DFT results

| formula | symmetry | theory | remark | result | measured |
|---|---|---|---|---|---|
| HgB4O6F2 | P-1 | DFT-HSE06 | - | computed min. direct gap 5.13 eV; computed electronic band gap Eg with SOC included 4.95 eV; computed minimum direct band gap with spin-orbit coupling 5.09 eV | - |
| francisite-type YCu3O2(SeO3)2Cl | - | DFT-HSE06 | - | computed min. direct gap 3.52 eV | - |
| Na2NpBr6 | P42/mnm | DFT-HSE06 | - | computed min. direct gap 2.81 eV | - |
| Ba2LuUO6 | I4/m | DFT-HSE06 | - | computed min. direct gap 4.06 eV | - |
| AuAlSe2 | Ibam | DFT-HSE06 | - | computed min. direct gap 2.15 eV; computed electronic band gap Eg with SOC included 1.90 eV; computed minimum direct band gap with spin-orbit coupling 1.99 eV | - |
| Cs3Y2NpTe6 | C2/m | DFT-HSE06 | - | computed min. direct gap 1.92 eV | - |
| Na2Mn(CO3)(PO4) | P21/m | DFT-HSE06 | - | computed min. direct gap 2.68 eV | - |
| Gd5Y11O24 | P1 | DFT-HSE06 | - | computed min. direct gap 5.48 eV | - |
| K5PuO6 | C2/m | DFT-r2SCAN | - | computed min. direct gap 2.43 eV; computed electronic band gap Eg with SOC included 1.81 eV | - |
| Ba5TaN5 | Pbcm | DFT-HSE06 | - | computed min. direct gap 2.07 eV; computed electronic band gap Eg with SOC included 1.90 eV; computed minimum direct band gap with spin-orbit coupling 2.06 eV | - |
| Zn2TeS | Cm | DFT-HSE06 | - | computed min. direct gap 2.10 eV; computed electronic band gap Eg with SOC included 1.99 eV; computed minimum direct band gap with spin-orbit coupling 1.99 eV | ZnS0.5Te0.5 (alloy): band gap 2.36 eV |
| NaAtO3 | Pnma | DFT-r2SCAN | - | computed min. direct gap 3.85 eV; computed electronic band gap Eg with SOC included 3.25 eV; computed minimum direct band gap with spin-orbit coupling 3.25 eV | - |
| Li4AgBr5 | P3m1 | DFT-HSE06 | - | computed min. direct gap 3.46 eV; computed electronic band gap Eg with SOC included 3.39 eV | - |
| BaSmAgS3 | Cmcm | DFT-HSE06 | 4f levels left out | computed min. direct gap 2.72 eV | - |
| Tl2AtBr | R-3m | r2SCAN+rVV10 | - | computed min. direct gap 1.96 eV; computed electronic band gap Eg with SOC included 1.34 eV; computed minimum direct band gap with spin-orbit coupling 1.34 eV | - |
| Bi4GeSe7 | P-3m1 | DFT-HSE06 | - | computed min. direct gap 0.86 eV; computed electronic band gap Eg with SOC included 0.22 eV; computed minimum direct band gap with spin-orbit coupling 0.22 eV | - |
| C6H9N3O5 | P-1 | DFT-HSE06 | - | computed min. direct gap 3.97 eV; computed electronic band gap Eg with SOC included 3.97 eV | - |
| RbBCl3 | Pnnm | DFT-HSE06 | - | computed min. direct gap 6.34 eV; computed electronic band gap Eg with SOC included 6.21 eV | - |
| CsTbS2 | P63/mmc | DFT-HSE06 | 4f levels left out | computed min. direct gap 3.70 eV | - |
| Rb3BaBi(P2O7)2 | P21 | DFT-r2SCAN | - | computed min. direct gap 5.49 eV; computed electronic band gap Eg with SOC included 4.23 eV | - |
| Na2MnNpS4 | P2/m | DFT-r2SCAN | - | computed min. direct gap 1.02 eV; computed electronic band gap Eg with SOC included 0.86 eV | - |
| EuRhH5 | P212121 | DFT-HSE06 | - | computed min. direct gap 1.38 eV | - |
| C26H36N2O2 | P-1 | r2SCAN+rVV10 | - | computed min. direct gap 3.86 eV | - |
| Tl2Cu2S3 | Pnma | DFT-r2SCAN | - | computed min. direct gap 0.26 eV; computed electronic band gap Eg with SOC included 0.26 eV | - |